Computed values

Calculations on the reaction HfCl4 → HfCl3* + Cl* at a full inhibitor layer of benzotriazole (bound by benzotriazole + OH* → C6H4N3* + H2O; 4.2 per nm²), less one molecule per cell, on amorphous HfO2 with 6.7 OH per 100 Å² of surface (simulation cell cross-section 1.19 nm²) with ωB97M-V//r²SCAN+rVV10 (remark: not checked against measurements; from a constrained structure, not a true saddle; one patch of a glass that a learned potential made; the top may be a constrained point on the way into the layer) yield an ETS − E(separated reactants) of -0.49 eV and a ΔETS = ETS(with inhibitor) − ETS(without inhibitor), best site on each surface of 2.06 eV.